Calculated properties

| formula | case | theory | remark | log10 of the rate constant from the adsorbed state in s⁻¹ at 250 °C |
|---|---|---|---|---|
| amorphous Si2N2O with 1.7 NH2, 3.4 OH and 3.4 NH per nm² | reaction O-[C3H9Si]* + Ru(EtCp)2 → O-Ru(EtCp)* + [C3H9Si]EtCp (Ru(EtCp)2 = bis(ethylcyclopentadienyl)ruthenium) at a full inhibitor layer of (dimethylamino)trimethylsilane (bound by SiMe3(NMe2) + H* → SiC3H9* + C2H7N; 2.5 per nm²), less one molecule per cell,, 1.18 nm² cell, gas at 10 Pa | transition-state theory on optB88-vdW//r²SCAN+rVV10 | not checked against measurements; a higher saddle may lie on the way; from a constrained structure, not a true saddle; its edge-sharing tetrahedra may be unusually reactive; one patch of a glass that a learned potential made; the slab has a lower form; with estimated vibrations | -24.0 |